DFT results

Crystal; Symmetry; Theory; Result
SrMgCo2F8; P2/m, #10; r²SCAN+U; largest sphere-integrated spin magnetic moment 2.63 Bohr magnetons
Ti5TaIn2; I4/mmm, #139; DFT-r2SCAN; largest sphere-integrated spin magnetic moment 1.05 Bohr magnetons
Ti8PdSn2; C2/m, #12; DFT-r2SCAN; largest sphere-integrated spin magnetic moment 0.84 Bohr magnetons
CrAl6; Cmcm, #63; DFT-r2SCAN; largest sphere-integrated spin magnetic moment 1.67 Bohr magnetons
Cs2MgPd3F12; R-3m; DFT-r2SCAN; largest sphere-integrated spin magnetic moment 0.96 Bohr magnetons
UPdGa; P-62m, #189; DFT-r2SCAN; largest sphere-integrated spin magnetic moment 2.34 Bohr magnetons
MnUSe3; Cmcm, #63; DFT-r2SCAN; "largest sphere-integrated spin magnetic moment 4.29 Bohr magnetons; avg. spin splitting (VBM − 1 eV to VBM) 0.021 eV; mean spin splitting ⟨ΔE_s⟩ of the empty bands (lowest 1 eV) 0.007 eV; energy of the most stable non-altermagnetic spin configuration with respect to the most stable altermagnetic one 0.6 meV per magnetic atom"
NaNiFeF6; P-31c; r²SCAN+U; largest sphere-integrated spin magnetic moment 4.10 Bohr magnetons
Sc2MoPt9; P4/mmm, #123; DFT-r2SCAN; largest sphere-integrated spin magnetic moment 0.74 Bohr magnetons
CrPd3; I4/mmm; DFT-r2SCAN; largest sphere-integrated spin magnetic moment 3.39 Bohr magnetons
HfTi6Bi; Amm2, #38; DFT-r2SCAN; largest sphere-integrated spin magnetic moment 1.05 Bohr magnetons
Rb2KCrH6; Fm-3m, #225; DFT-r2SCAN; largest sphere-integrated spin magnetic moment 2.17 Bohr magnetons